Computed values

| Compound | Space group | System | Functional | Remark | Result |
|---|---|---|---|---|---|
| diamond cubic elemental silicon | Fd-3m | nearest-neighbor Ge<sub>Si</sub>–V<sub>Si</sub> pair, μ<sub>tot</sub>(q = 0) = 0 μB, μ<sub>tot</sub>(q = -1) = 1 μB, q = -1 in a metastable atomic configuration | r2SCAN meta-GGA | the spin is unsure; such energies were too low in their lab check | vertical emission energy for radiative capture of an electron by the defect in charge state 0 0.12 eV; vertical optical ionization energy, electron to the conduction band, initial charge state -1 0.38 eV; E<sub>em</sub> for hole capture at q = -1 (vertical, if radiative) 0.39 eV; vertical hole photoionization energy of the defect in charge state 0 0.66 eV |
| α-Al2O3 | R-3c | Pd on Al's site, net spin 1 μB at charge 0 and 2 μB at charge -1 | r2SCAN meta-GGA | such values missed their lab check | reorganisation energy λ for q = 0, starting at the q = -1 equilibrium geometry 1.24 eV; Huang–Rhys factor in charge state 0, starting from the geometry of charge state -1 19; ħΩ (charge 0, 0/-1 configuration coordinate) 56 meV; reorganisation energy λ for q = -1, starting at the q = 0 equilibrium geometry 1.37 eV; Huang–Rhys factor in charge state -1, starting from the geometry of charge state 0 21; ħΩ (charge -1, 0/-1 configuration coordinate) 55 meV |
| non-crystalline SiO<sub>2</sub> with 1 mol of OH per 6 mol of Si (simulation cell Si<sub>36</sub>O<sub>75</sub>H<sub>6</sub>) | - | one N2 molecule, lowest-energy site in one cell, centered 3.08 Å from the nearest atom of the pristine glass, shortest contact N–H 2.91 Å | PBE0-D3(BJ) on r2SCAN+rVV10 geometries | not checked against measurements; the glass is a bond-switching model | insertion energy (from the gas phase, negative when bound) -0.23 eV |
| gaseous LaCl2I | - | name: dichloroiodolanthanum | B2GP-PLYP-D3(BJ)//ωB97X-D3(BJ) | - | ionisation energy (vertical) 9.65 eV |
| SiC | P63mc | Ge on Si's site at the quadruple Shockley stacking fault (4,4) on (0001), 4H polytype, Zhdanov numbers counted towards the Si face, charge 0, relative to its hexagonal site in the bulk | r2SCAN (VASP) | not checked against measurements | E<sub>site</sub> (hexagonal stacking, 0.9 Å from the fault midplane toward the anion face) -0.001 eV; segregation energy in a cubic-stacked layer 1.6 Å from the fault centre towards the cation face 0.031 eV; site energy at 3.5 Å from the fault center toward the anion face (cubic stacking) 0.021 eV; segregation energy in a cubic-stacked layer 4.1 Å from the fault centre towards the cation face 0.018 eV; site energy at 13.5 Å from the fault center toward the anion face (cubic stacking) 0.034 eV |
| Zn(C<sub>2</sub>H<sub>5</sub>)F* on Mo(110) | - | - | detailed balance with unit sticking on rev-vdW-DF2 | this method missed its lab check on binding energies; some starts fell apart, so it may be short-lived | common logarithm of the desorption rate coefficient k<sub>des</sub> in s⁻¹ at 200 °C -2.1; common logarithm of the desorption rate coefficient k<sub>des</sub> in s⁻¹ at 300 °C 1.2; common logarithm of the desorption rate coefficient k<sub>des</sub> in s⁻¹ at 400 °C 3.6 |
| monoclinic hafnium(IV) oxide | - | V<sub>O</sub>, charge -2, spin 1, on the O site with 4 Hf at a mean 2.20 Å, about C1 symmetry, nucleus: O with 4 Hf at 2.12 to 2.25 Å, 2.25 Å from the atom with the most spin | PBEsol on HSE06 geometries | the ground state is unsure | isotropic part of the ¹⁷O hyperfine tensor -2.60 MHz; ¹⁷O dipolar hyperfine coupling T (A∥ = a<sub>iso</sub> + 2T) -2.28 MHz; ¹⁷O quadrupole coupling constant -0.76 MHz; integrated spin magnetization in the atom's Voronoi volume 0.113 electrons |
| amorphous organosilica (SiCOH) with a quarter of its siloxane linkages replaced by Si-CH<sub>2</sub>-Si (represented by Si<sub>32</sub>C<sub>16</sub>O<sub>48</sub>H<sub>32</sub>) | - | reaction Si-C + H2O → Si-OH + H-C of one molecule with one Si-C bond, scissile bond of 1.87 Å chosen to give a low-energy product, attacked Si center bearing 2 O and 2 C, departing C bearing 2 H and 2 Si, angled 107°, 111° and 116° from that bond | transition-state theory on r2SCAN+rVV10 | not checked against measurements; the glass is a bond-switching model; no tunnelling or back reaction | log₁₀ A (pre-exponential factor A in s⁻¹, with zero-point correction, 900 °C) 11.8 |
| gas-phase dissociative ionization e⁻ + GeF4(NHMe2) → GeF4⁺ + HNMe2 + 2 e⁻ | - | - | B2GP-PLYP-D3(BJ)//ωB97X-D3(BJ) | not checked against measurements | thermochemical reaction threshold ΔE(0 K) 15.92 eV |
| pair of neutral Tc and Bi atoms in vacuum | - | lowest-energy state found, separate α and β spatial orbitals | scalar-relativistic MP2 | unlike r2SCAN's | number of excess majority-spin electrons at a distance of 0.5 Å 2; number of excess majority-spin electrons at a distance of 1 Å 0.00; number of excess majority-spin electrons at a distance of 1.1 Å 0.00; number of excess majority-spin electrons at a distance of 1.2 Å 0.00; number of excess majority-spin electrons at a distance of 1.8 Å 0.00; number of excess majority-spin electrons at a distance of 2 Å 0.00 |
| α-quartz silicon(IV) oxide | - | Bi<sub>Si</sub>, N↑ − N↓ equivalent to 0 μB at q = +1 and 1 μB at q = 0 | HISS | this method missed its lab check | trap level E<sub>t</sub> − E<sub>v</sub> (+1/0) 2.89 eV; trap depth E<sub>c</sub> − E<sub>t</sub> (+1/0) 6.08 eV |
| gas-phase ion-pair formation e⁻ + SiMe2(OH) → SiMe2⁺ + OH⁻ + e⁻ | - | - | ωB97M-V//ωB97X-D3(BJ) | not checked against measurements | thermochemical reaction threshold ΔE(0 K) 10.22 eV |
| C | Fd-3m | interstitial Al, charge +2, 1 unpaired electron | HSE06 hybrid DFT | from a small supercell, whose images affect the defect strongly | distance between Al and its 5th closest C neighbour 1.78 Å; Al–C stretching force constant for the 5th nearest C atom 22.1 eV/Å²; 6th to 7th shortest Al–C interatomic distance 1.90 Å; k<sub>stretch</sub>(Al–C) for the 6th–7th nearest C 14.2 eV/Å²; 8th to 9th shortest Al–C interatomic distance 1.92 Å; k<sub>stretch</sub>(Al–C) for the 8th–9th nearest C 12.8 eV/Å² |
| BN | F-43m | Ta on B's site, neutral, 2 unpaired electrons, 1e20 defects/cm³ | PBEsol (partly with r2SCAN force constants) + T-matrix and Boltzmann transport | the same calculation in r2SCAN missed its lab check; leaves out scattering by the defect's spin or reorientation; rough, as a distortion around the defect is nearly unstable; the force constants are rough | average phonon-defect scattering rate at 3 THz 5.1 ns⁻¹; average phonon-defect scattering rate at 4 THz 7.7 ns⁻¹; average phonon-defect scattering rate at 6 THz 19 ns⁻¹; average phonon-defect scattering rate at 8 THz 43 ns⁻¹; average phonon-defect scattering rate at 12 THz 120 ns⁻¹; average phonon-defect scattering rate at 16 THz 130 ns⁻¹ |
| SiCl<sub>3</sub>(NH<sub>3</sub>) → SiCl<sub>2</sub>(NH<sub>3</sub>) + Cl (gas phase) | - | - | B2GP-PLYP-D3(BJ)//ωB97X-D3(BJ) | not checked against measurements | ΔE<sub>diss</sub>(0 K) 2.26 eV |
| CdTe | F-43m | coherent twin boundary on (111), a rotation twin, repeated every 34 Å | TASK on r2SCAN geometries | not checked against measurements; a shift away from the gap comes only from the repetition | computed narrowing of the energy gap E<sub>g</sub> -0.005 eV; valence band edge shift with respect to the perfect crystal 0.002 eV; conduction band offset relative to the perfect crystal (positive upward) 0.007 eV |
| A15 Nb<sub>3</sub>Ir | - | r²SCAN geometry | r2SCAN meta-GGA | - | ρλ at constant λ 13.9 ×10⁻¹⁶ Ω m² |
| an isolated pair of neutral Mg and Pt atoms | - | lowest electronic state found, classical scattering by the repulsive part of the potential, Mg striking Pt at rest, by laboratory energy | scalar-relativistic r2SCAN | not checked against measurements | nuclear contribution to the stopping cross section at 112 eV 84.4 eV Å²; nuclear contribution to the stopping cross section at 337 eV 155 eV Å²; nuclear contribution to the stopping cross section at 1125 eV 268 eV Å²; nuclear contribution to the stopping cross section at 3374 eV 404 eV Å² |
| IGZO (ZnInGaO<sub>4</sub>) | R3m | Er<sub>Ga</sub>, ordered approximant, 1×10²⁶ neutral defects/m³ | r2SCAN + T-matrix and Boltzmann transport | this method missed its lab check; the real, disordered material conducts heat much less well | avg. phonon-defect scattering rate (ΔIFC only, f = 0.5 THz) 0.0033 ns⁻¹; avg. phonon-defect scattering rate (ΔIFC only, f = 1 THz) 0.057 ns⁻¹; avg. phonon-defect scattering rate (ΔIFC only, f = 1.5 THz) 0.35 ns⁻¹; avg. phonon-defect scattering rate (ΔIFC only, f = 2 THz) 2.3 ns⁻¹; avg. phonon-defect scattering rate (ΔIFC only, f = 3 THz) 28 ns⁻¹; avg. phonon-defect scattering rate (ΔIFC only, f = 4 THz) 29 ns⁻¹ |
| a-WO<sub>3</sub> with 4.1 OH/nm² (W native oxide model) | - | reaction Hf(NMe2)4 → HfC8H24N4(H2)* (in which the surface's O-H bond parts, with what it took from the surface in brackets; Hf(NMe2)4 = tetrakis(dimethylamido)hafnium) at a full inhibitor layer of (dimethylamino)trimethylsilane (bound by SiMe3(NMe2) + H* → SiC3H9* + C2H7N; 2.7 per nm²), less one molecule per cell,, supercell area of 1.46 nm² | rev-vdW-DF2//r2SCAN+rVV10 | not checked against measurements; an unconfirmed saddle; one patch of a glass that a learned potential made | apparent activation energy relative to the separated reactants 0.50 eV; activation barrier relative to the adsorbed state 1.16 eV |
| pristine RuAl (110) facet | - | C atom (bonded to H, N and 2 C; one of 2 alike) of intact adsorbed SiH3(NiPr2), adsorbate coverage of 1.00 per nm² | RPBE ΔSCF on r2SCAN+rVV10 geometries | not checked against measurements; at best metastable, as a reacted form is lower | core-level C 1s binding-energy shift (relative to C bonded to H, N and 2 C in gaseous SiH3(NiPr2), after adding the adsorbate-free surface's work function) -0.87 eV |
| Si (Fd-3m) doped with 0.781 at.% substitutional Bi (3.9×10²⁰ cm⁻³) | - | without spin-orbit coupling, periodic arrangement of neutral dopant atoms, undoped bulk r2SCAN cell dimensions | HSE06 on r2SCAN geometries | this method missed its lab check | computed change in the gap between the host-like VBM and CBM on doping -0.045 eV |
| Mo<sub>2</sub>IrB<sub>2</sub> | Pnnm | r2SCAN-optimized geometry with lattice parameters c < a < b | HSE06 + Boltzmann transport with a constant mean free path | the same calculation in r2SCAN missed its lab check; the mean Hall coefficient's sign depends on the scattering that is assumed | normal Hall coefficient at 295 K (low field along a, negative for n-type conduction) -2.99 ×10⁻¹⁰ m³/C; ordinary R<sub>H</sub> (B ∥ b, B → 0, 295 K) 0.599 ×10⁻¹⁰ m³/C; ordinary weak-field Hall coefficient at 295 K with the field along the c axis (negative for electron-like carriers) 3.16 ×10⁻¹⁰ m³/C; ordinary ⟨R<sub>H</sub>⟩ (295 K, B → 0, orientation average) 0.255 ×10⁻¹⁰ m³/C |
| zinc-blende aluminum monophosphide | - | H<sub>i</sub>, using elemental reference phases for the atomic chemical potentials | r2SCAN with HSE06 band edges | not checked against measurements | defect formation enthalpy with the Fermi energy at midgap 1.26 eV; defect charge state q (E<sub>F</sub> at midgap) 1 e |
| transformation of Si(NH<sub>2</sub>)<sub>2</sub>(OSiH<sub>3</sub>)(NHSiH<sub>3</sub>) plus H<sub>2</sub>O into SiH<sub>3</sub>(NH<sub>2</sub>) plus Si(OH)(NH<sub>2</sub>)<sub>2</sub>(OSiH<sub>3</sub>) under aqueous conditions | - | un-ionized molecules at 1 M in pure water, without explicit solvation | PBE0-D3(BJ)/SMD//B3LYP-D4 | checked against only a few measurements | Gibbs free energy change for the reaction at 25 °C -33.4 kJ mol⁻¹ |
| Ru(0001) with 8.9 F per nm² on its terrace | - | etch step *RuF4 + *F → RuF5(g) (the Ru is an adatom, and takes F from the terrace), 1.01 nm² cell | rev-vdW-DF2//r2SCAN+rVV10 | not checked against measurements; its electronic state is in doubt | ΔE<sub>rxn</sub> with the product adsorbed in its lowest-energy form found -0.23 eV |
| dissociative electron capture by gaseous AlBr<sub>3</sub>(CO) to form the AlBr<sub>3</sub>⁻ anion and neutral CO | - | - | PBE0-D3(BJ)//ωB97X-D3(BJ) | not checked against measurements | thermochemical reaction threshold ΔE(0 K) -1.09 eV |
| Ge:ZrO<sub>2</sub>, monoclinic P21/c, with Ge on 6.25% of cation sites and uncompensated V_O on 1.56% of O sites | - | stress-free, Zr<sub>30</sub>Ge<sub>2</sub>O<sub>63</sub> SQS supercell, one configuration | r2SCAN meta-GGA | not checked against measurements | pseudocubic lattice parameter, shortest axis 5.144 Å; intermediate pseudocubic lattice parameter 5.205 Å; longest pseudocubic lattice parameter 5.347 Å |
| wurtzite zinc monoxide | P6<sub>3</sub>mc | Rh<sub>Zn</sub>, N↑ − N↓ equivalent to 1 μB at q = +2 and 2 μB at q = +1 | DD-r2SCAN | such values missed their lab check | full width at half maximum of the emission band at 0 K for electron capture at charge +2 0.51 eV |
| clean Ru(0001) vs. amorphous SiO<sub>2</sub> with 4.1 OH/nm² | - | initial uptake of bis(2,4-dimethylpentadienyl)ruthenium with no inhibitor, at 10 Pa precursor | transition-state theory on r2SCAN+rVV10 (no better than guessing on published processes) | this method missed its lab check on sticking probabilities; first steps on ideal surfaces, not a film's selectivity; one patch of a glass that a learned potential made; the slab has a lower form; this approach missed its lab check on selectivity; uptake on Ru(0001) may be too high; uptake on SiO2 is rough | log10 of the Ru(0001)/SiO<sub>2</sub> uptake rate ratio at 150 °C 9.6; log10 of the Ru(0001)/SiO<sub>2</sub> uptake rate ratio at 250 °C 7.8; log10 of the Ru(0001)/SiO<sub>2</sub> uptake rate ratio at 350 °C 7.3 |
| amorphous Si3N4 with 4.3 F and 4.3 NH per nm² | - | surface Si atom (bonded to F and 3 N; 1.5 Å below the surface's top heavy atom; one of 4 alike) | r2SCAN+rVV10 | one small patch, and a learned potential made the glass; the surface is metastable, as it has a lower form | d_Si-F 1.58 Å; shortest Si-N bond distance 1.73 Å; longest Si–N bond length 1.80 Å |
| post-reaction complex of the ligand exchange Al(CH<sub>3</sub>)<sub>2</sub>Cl + Al(C<sub>2</sub>H<sub>5</sub>)<sub>3</sub> → Al(C<sub>2</sub>H<sub>5</sub>)(CH<sub>3</sub>)Cl + Al(C<sub>2</sub>H<sub>5</sub>)<sub>2</sub>(CH<sub>3</sub>) in the gas phase | - | multiplicity = 1 | PW6B95-D3(BJ)//ωB97X-D3(BJ) | not checked against measurements | enthalpy at 298 K with respect to the infinitely separated reactants -111.6 kJ mol⁻¹ |